DFT results

Crystal & Symmetry & System & Theory & Remark & Result & experiment \\
\hline
Fe5GaAl4 & P4/mmm & (110) surface, 8.1 Å film & DFT-r2SCAN & - & density of states within about 0.2 eV of the Fermi level 0.484 states/eV per atom; spin polarisation near the Fermi level -38.80 %; largest spin moment on one atom 2.797 μB & - \\
rock-salt gallium(III) phosphide & Fm-3m & (0 0 1) facet, t$_{film}$ = 10.2 Å & PBEsol+D3(BJ) & - & density of states within about 0.2 eV of the Fermi level 0.501 states/eV per atom & - \\
Y4BiTe3 & I4/mmm & (100) surface, 6.1 Å film & HSE12s & doubtful & density of states within about 0.2 eV of the Fermi level 0.507 states/eV per atom & - \\
BaHBr$_{2}$ & P2/m & Eu at the Ba position (10-fold site), site fraction 1/8 & DFT-r2SCAN & - & net spin moment of the cell 7 μB; largest spin moment on one atom 6.981 μB & - \\
Mg$_{5}$Zn$_{2}$In & Fmmm & Sn at the In position, site fraction 1/4 & MACE-MPA-0 (machine-learned potential) & doubtful & substitution energy -0.26 eV & - \\
CaLa$_{2}$RhS$_{2}$O$_{4}$ & P-1 & - & PBEsol+DMFT & - & largest lasting moment of a d shell in the paramagnet 0.694 μB; largest instantaneous moment of a d shell 1.399 μB & - \\
ZrTi$_{3}$CrC$_{5}$ & R3m & neutral Zr-on-Cr antisite defect, 40-site supercell, all Δμ = 0 relative to the elemental phases & r²SCAN+rVV10 & - & formation energy -2.47 eV & - \\
YPt2Al & R-3m & - & SevenNet-l3i5 (machine-learned potential) & without LO-TO splitting & highest zone-center phonon frequency 310 cm⁻¹ & - \\
Ge$_{3}$Si$_{2}$ & I-4m2 & neutral Ge-site vacancy (site 4 of 4), germanium-rich, 30 atoms/cell & SevenNet-0 (machine-learned potential) & - & formation energy 2.27 eV & - \\
ZrTa$_{2}$ & P6$_{3}$/mmc & (10-10) facet, t$_{film}$ = 4.8 Å & HISS & doubtful: it includes the strain energy of another functional's geometry & surface energy 2.07 J/m² & - \\
PdSi$_{2}$P$_{3}$ & Imm2 & C at the P position (next to 2 Pd and 2 Si), site fraction 1/15 & WC & doubtful: it includes the strain energy of another functional's geometry & substitution energy 1.79 eV & - \\
BaPtZn & P-6m2 & - & DFT-r2SCAN & - & volume 26.1 Å³ per atom & - \\
Pt$_{4}$Co & I4/m & - & DFT-r2SCAN & - & volume 14.7 Å³ per atom & - \\
chalcopyrite copper gallium selenide & I-42d & - & DFT-PBEsol & - & formation energy -0.46 eV per atom & formation enthalpy = -316.6 kJ/mol \\
huntite-type EuAl$_{3}$B$_{4}$O$_{12}$ & - & N at the O position (site 2 of 3), site fraction 1/24 & DFT-HSE06 & - & net spin moment of the cell 11 μB; largest spin moment on one atom 5.963 μB & - \\
RuAl$_{2}$ & I4/mmm & Pt at the Al position, site fraction 1/18 & SCAN+rVV10 & doubtful & substitution energy 0.04 eV & - \\
DyAg₂In (110) & Fm3̄m & d_slab = 4.9 Å & PBEsol+D3(BJ)+U & doubtful: the cells may be in different spin or electronic states, so their differences needn't come from the stated change & density of states within about 0.2 eV of the Fermi level 0.734 states/eV per atom; spin polarisation near the Fermi level 5.06 %; largest spin moment on one atom 5.036 μB & - \\
CdCrF6 & R-3 & neutral H interstitial, 32-atom cell & DFT-HSE06 & - & computed gap between filled and empty levels 0.083 eV; net spin moment of the cell 9 μB; largest spin moment on one atom 2.170 μB & - \\
Ti$_{3}$Mo$_{2}$Al & P4/mmm & - & DFT-r2SCAN & - & lattice constant a 3.228 Å; lattice constant c 9.214 Å; density 6.271 g/cm³; mean distance to the nearest neighbour 2.707 Å; shortest distance between two atoms 2.661 Å & - \\
TaPt$_{2}$Se$_{4}$STe & Cm & - & vdW-DF3-opt1 & - & density of states within about 0.4 eV of the Fermi level 0.356 states/eV per atom & - \\
Cs$_{2}$IBr$_{3}$ & Cm & - & PET-OMAD-S (machine-learned potential) & doubtful: the cell and its end members may not have kept one structure & energy of mixing from CsBr2 and CsI2 in the C2/m structure -31.03 meV/atom & - \\
Tl₂HgSnTe₄ & No. 121 & - & r²SCAN+rVV10 & doubtful: it includes the strain energy of another functional's geometry & formation energy -0.29 eV per atom & - \\
Ge$_{3}$Se$_{4}$ & C2/m & (0 1 0) facet, t$_{film}$ = 7.4 Å & r²SCAN+SOC & - & electron affinity 4.60 eV & - \\
Zr$_{2}$TiGeO$_{8}$ & Cmm2 & - & DD-RSH-CAM & - & computed widest gap near the Fermi level 4.851 eV; computed gap between filled and empty levels 4.851 eV & - \\
inverse Heusler Fe$_{2}$CoGe & - & Cu at the Fe position (next to 4 Fe and 4 Ge), 25% Cu doping & DFT-r2SCAN & - & mean distance from the doped site to its 8 nearest neighbours 2.509 Å; change in volume per atom 2.628 % & - \\
K$_{6}$MnTe$_{4}$ & P6$_{3}$mc & - & DFT (LDA) & - & largest spin moment on one atom 4.049 μB & - \\
Zr$_{3}$RuO & - & (110)-oriented film, thickness: approx. 9 Å, indexing: ordered cell, substitution: Hf for outermost Zr & DFT-PBEsol & - & density of states within about 0.2 eV of the Fermi level 0.802 states/eV per atom & - \\
CoPt2Cu & - & (110) film, about 8 Å thick & DFT (LDA) & - & density of states within about 0.2 eV of the Fermi level 1.127 states/eV per atom; spin polarisation near the Fermi level -50.31 %; largest spin moment on one atom 1.993 μB & - \\
Nb4W3 & R-3m & (0001) surface, 13.0 Å film & HISS+SOC & doubtful: it includes the strain energy of another functional's geometry & surface energy 3.64 J/m² & - \\
BaScAuTe$_{3}$ & Cmcm & (1 1 0) facet, t$_{film}$ = 12.5 Å & DFT-PBEsol & doubtful: the cells may differ in a second way, such as a distortion that only some of them made, so their differences needn't come from the stated change & electron affinity 3.98 eV & - \\
La$_{4}$Ag$_{3}$Cu & P4/mmm & (1 1 0) facet, t$_{film}$ = 10.5 Å & DFT-r2SCAN & doubtful & density of states within about 0.2 eV of the Fermi level 0.905 states/eV per atom & - \\
MgZn$_{3}$SSe$_{3}$ & Cm & - & DFT-HSE06 & - & formation energy -1.03 eV per atom & - \\